{"formula": "N1 Ti1", "sg": "Fm-3m, #225", "case": "ordered alloy with B on 1 of 8 N sites, neutral Ti8N7B cell of symmetry Fm-3m", "xc": "r2SCAN", "average lattice parameter a referred to the host unit cell [Å]": 4.261}
{"formula": "In1 P1", "sg": "F-43m, #216", "case": "ordered alloy with N on 1 of 8 P sites, neutral In8P7N cell of symmetry F-43m", "xc": "r2SCAN", "average lattice parameter a referred to the host unit cell [Å]": 5.794}
{"formula": "Cu", "sg": "Fm-3m, #225", "case": "ordered alloy with S on 1 of 16 Cu sites, neutral Cu15S cell of symmetry Im-3m", "xc": "r2SCAN", "average lattice parameter a referred to the host unit cell [Å]": 3.600}
{"formula": "Mo", "sg": "Im-3m, #229", "case": "ordered alloy with Re on 1 of 16 Mo sites, neutral Mo15Re cell of symmetry Pm-3m", "xc": "r2SCAN", "average lattice parameter a referred to the host unit cell [Å]": 3.147}
{"formula": "Ru", "sg": "P63/mmc, #194", "case": "ordered alloy with As on 1 of 16 Ru sites, neutral Ru15As cell of symmetry P-6m2", "xc": "r2SCAN", "average lattice parameter a referred to the host unit cell [Å]": 2.710, "c_avg (host-cell basis) [Å]": 4.267}
{"formula": "W", "sg": "Im-3m", "case": "ordered alloy with Pd on 1 of 16 W sites, neutral W15Pd cell of symmetry Pm-3m", "xc": "RPBE", "average lattice parameter a referred to the host unit cell [Å]": 3.195}
{"formula": "Si", "sg": "Fd-3m, #227", "case": "ordered alloy with Se on 1 of 16 Si sites, neutral Si15Se cell of symmetry R3m", "xc": "r2SCAN", "remark": "a metastable form, as the cell has a lower one with no load", "average lattice parameter a referred to the host unit cell [Å]": 5.459, "averaged lattice parameter α (host-cell basis) [degrees]": 89.36, "mean cell angle β of the host's cell [degrees]": 89.36, "mean cell angle γ of the host's cell [degrees]": 89.36}